First-principles data

SnGeO4 [P2_1/c], (010)-oriented surface, 9.4 Å thick film by PBE+D3(BJ) -> electron affinity 6.47 eV
GeCrTe3, vanadium-on-Cr substitution in a sheet, 16.7% V substitution by GGA-PBE -> electron affinity 4.96 eV